Computed values

FePdSnGeS4 in Pc / r²SCAN+rVV10 / ΔH_f: -0.45 eV per atom
Zr4C3 in R-3m / r2SCAN / mass density: 6.31 g/cm3 / ΔE vs. competing phases: 98 meV/atom / cohesive energy: 7.35 eV per atom / total density of states (TDOS) at E_F: 0.34 per eV per atom
AuTaWTe5 in C2/m / r²SCAN+rVV10 / volume: 27.6 Å^3/atom
rhombohedral GdIBr in R3m, rhombohedral / r2SCAN / ΔH_f: -1.74 eV per atom
Fe11Ti4O20 in C2/c / r²SCAN+U / computed bandgap energy: 0.95 eV
tetragonal PdRh₃Fe₈ in P4/nmm, tetragonal / r2SCAN / volume: 12.9 Å^3/atom
orthorhombic In₂AuRb in Cmcm, orthorhombic / r²SCAN+rVV10 / ΔH_f: -0.29 eV per atom
HfSi2N4 in P21/c / r2SCAN / net magnetization: 0.00 μ_B/atom
rhombohedral Ni₂Ba₃KSb₂O₁₂ in R3m, rhombohedral / r2SCAN / ΔH_f: -1.96 eV per atom
CuCr2S3Br in R-3m / r²SCAN+rVV10 / largest atomic magnetic moment: 2.81 μ_B / μ_0M_s: 0.55 T / min(E_non-FM) − E_FM: 4 meV per magnetic atom
Fe2ZrS7 in Pmn21 / r²SCAN+rVV10 / volume: 16.5 Å^3/atom
triclinic Mo₂SnSe₅ in P1, triclinic / r²SCAN+rVV10 / volume: 22.8 Å^3/atom
tetragonal Sn₂O in P4/nmm, tetragonal / r²SCAN+rVV10 / ΔH_f: -0.78 eV per atom
FePd6AlB in P4/n / r2SCAN / shear elastic modulus: 35 GPa / Young's modulus (Y): 99 GPa
tetragonal Ga₆CdGeAs₈ in P4̄2m, tetragonal / r2SCAN / shear elastic modulus: 42 GPa / Young's modulus (Y): 106 GPa
monoclinic Cu₃SiTe in P2/c, monoclinic / r2SCAN / computed bandgap energy: 0.00 eV
tetragonal Ga₃La₅Ba in P4, tetragonal / r2SCAN / volume: 33.7 Å^3/atom
orthorhombic SnMgSb₂ in Pna2₁, orthorhombic / r²SCAN+rVV10 / ΔH_f: -0.18 eV per atom
Cu2Fe2WS5 in P21/c / r²SCAN+rVV10 / largest atomic magnetic moment: 3.20 μ_B / μ_0M_s: 0.00 T / absolute value of the spin polarization at E_F: 0.00 % / min(E_non-FM) − E_FM: -145 meV per magnetic atom
monoclinic Cu₂PSe₄F in C2, monoclinic / r²SCAN+rVV10 / mass density: 4.34 g/cm3 / ΔE vs. competing phases: 150 meV/atom / cohesive energy: 3.35 eV per atom
orthorhombic WY₂N₄ in Pnma, orthorhombic, without spin polarization / r2SCAN / mass density: 6.43 g/cm3 / cohesive energy: 6.56 eV per atom
tetragonal HgAs₂ in P4₁2₁2, tetragonal / HSE06 / energy release (−ΔE) on reactive uptake of O₂: 4.03 eV per molecule / first-step gravimetric O₂ capacity: 13.7 %
trigonal PdSb₂O₆ in P3̄1m, trigonal / r2SCAN / mass density: 6.69 g/cm3 / ΔE vs. competing phases: 15 meV/atom / cohesive energy: 4.13 eV per atom
rhombohedral GaCu₃Mn₂ in R3̄m, rhombohedral, (101̄4)-oriented surface / r2SCAN / specific surface energy: 1.78 J m⁻²